Compound; Case; Method; Remark; Result
C_Si + H near the Si3N4/Si(001) interface; 3.8 angstroms inside the silicon from interface 1; HSE06; "one site in one model; not checked against measurements"; "binding energy Eb referenced to an isolated H atom, positive for a bound state, with the defect charge unchanged at 0 2.12 eV; energy gained on binding a free hydrogen atom when the Fermi level lies at the valence band maximum of silicon 3.37 eV; Eb vs. free H atom (EF at Si midgap, positive if bound) 2.80 eV; hydrogen binding energy referenced to the free atom for a Fermi level at the silicon conduction band edge (positive when bound) 2.24 eV"
defect complex of an oxygen vacancy and an added hydrogen atom near the a-La2O3/a-SiO2 heterointerface; at a depth of 2.4 Å in amorphous La2O3 from interface 1; HISS; "one site in one model; a lower structure may be missing; the passivant doesn't stay bonded at the defect; an unsure charge correction; its depth differs with its charge; not checked against measurements"; "H binding energy with EF at the valence band edge of a-La2O3 (free-atom reference, positive = bound) 6.44 eV; binding energy of H relative to a free H atom (positive if bound), Fermi level at midgap of amorphous La2O3 3.77 eV"
P_C with additional H in the near-interface region of SiO2/4H-SiC(11-20); 2.1 Å from interface 1, 4H-SiC side; r2SCAN; "one site in one model; its depth differs with its charge; not checked against measurements"; binding energy Eb referenced to an isolated H atom, positive for a bound state, with the defect charge unchanged at +1 2.05 eV
O vacancy with added H near the interface of amorphous SiO2 on β-Ga2O3(-201); 1.0 Å on the β-Ga2O3 side of interface 1; r2SCAN; "one site in one model; a nearby site is lower; a lower state of another sort isn't counted; the passivant doesn't stay bonded at the defect; includes a wider rearrangement of the stack; its depth differs with its charge; not checked against measurements"; binding energy (positive if bound) relative to a free H atom (Fermi level at the VBM of β-Ga2O3) 5.65 eV
N on Si's site with added H near the interface of pseudomorphic Si0.75Ge0.25 on Si(001); 0.3 Å into the Si from interface 1; r2SCAN; "one site in one model; not checked against measurements"; "binding energy Eb referenced to an isolated H atom, positive for a bound state, with the defect charge unchanged at 0 2.95 eV; Eb vs. free H atom (EF = EV of Si0.75Ge0.25, positive when bound) 2.95 eV; binding energy relative to an isolated H atom with the Fermi level at midgap of Si0.75Ge0.25 (positive = bound) 2.95 eV; BE w.r.t. free H atom (positive = bound, EF at Si0.75Ge0.25 CB edge) 2.78 eV"
N on O's site with added H near the interface of amorphous Al2O3 on β-Ga2O3(-201); 1.1 Å on the β-Ga2O3 side of interface 1; HSE06; "one site in one model; the passivant doesn't stay bonded at the defect; includes a wider rearrangement of the stack; not checked against measurements"; binding energy (positive if bound) relative to a free H atom (Fermi level at the VBM of β-Ga2O3) 5.93 eV
N dangling bond (backed by two Si) with added H near the interface of Si3N4 on the polar faces of Al0.25Ga0.75N; amorphous Si3N4 on Al0.25Ga0.75N(000-1) (N face), interface no. 2, 2.6 Å from the interface into the Si3N4; HSE06; "one site in one model; a lower structure may be missing; not checked against measurements"; "binding energy relative to an isolated H atom with the Fermi level at midgap of Al0.25Ga0.75N (positive = bound) 3.90 eV; BE w.r.t. free H atom (positive = bound, EF at Al0.25Ga0.75N CB edge) 2.64 eV"
(V_O + H) near the interface of cation-terminated In0.5Ga0.5As(001) with overlying Al2O3; interface 1 (cation-terminated upper (001) face of In0.5Ga0.5As under Al2O3), 0.1 Å into In0.5Ga0.5As; r2SCAN; "one site in one model; the passivant doesn't stay bonded at the defect; not checked against measurements"; "binding energy Eb referenced to an isolated H atom, positive for a bound state, with the defect charge unchanged at 0 1.44 eV; binding energy Eb referenced to an isolated H atom, positive for a bound state, with the defect charge unchanged at -1 3.24 eV; Eb vs. free H atom (EF = EV of In0.5Ga0.5As, positive when bound) 2.45 eV; binding energy relative to an isolated H atom with the Fermi level at midgap of In0.5Ga0.5As (positive = bound) 2.36 eV; BE w.r.t. free H atom (positive = bound, EF at In0.5Ga0.5As CB edge) 2.26 eV"